monoclinic HfO2 in P21/c, Tc on Hf's site, charge 0, spin 3/2, about C1 symmetry, nucleus: Tc with 6 O at 1.93 to 2.16 Å, part of the defect and with the most spin
functional: PBEsol on HSE06 geometries
remark: not checked against measurements
quadrupole coupling constant C_Q of ⁹⁹Tc: -8.32 MHz